crystal; case; method; remark; ETS relative to the separated reactants [eV]; surface reaction barrier starting from the adsorbed state [eV]; ΔETS = ETS(with inhibitor) − ETS(without inhibitor), best site on each surface [eV]; E(adsorbed products) − E(separated reactants) [eV]
amorphous SiO₂ surface with an OH density of 4.1 nm⁻²; "reaction O-H* + Mo(cht)(CO)3 → O-Mo(CO)3(cht·H)* (Mo(cht)(CO)3 = tricarbonyl(cycloheptatriene)molybdenum) at a full inhibitor layer of bis(dimethylamino)dimethylsilane (bound by SiMe2(NMe2)2 + H* → SiC4H12N* + C2H7N; 2.1 per nm²), in-plane cell area 1.45 nm²"; r²SCAN+rVV10; "not checked against measurements; one patch of a glass that a learned potential made; the slab has a lower form"; 0.87; 1.71; 0.82; 0.23